First-principles data

At the RPBE ΔSCF on r2SCAN+rVV10 geometries level, a surface Mo atom (bonded to O and 10 Mo, and to O of the adsorbate; 1.1 Å below the adsorbate-free surface's top heavy atom; one of 3 alike) beside intact adsorbed RuO4 on (110) surface of molybdenum with a 2×1 superstructure of oxygen in threefold hollows at half-monolayer coverage (0.89 nm⁻² coverage) (remark: its lab check passed, but had no case like this; partly dissociated, with a bond stretched by over 18%; at best metastable, as a reacted form is lower; a bond of the surface opens) shows a Mo 3d5/2 core-electron binding energy (CEBE) from E$_F$ on a scale anchored to one measured line of 228.18 eV and a Mo 3d5/2 binding energy shift relative to the substrate peak of 0.29 eV.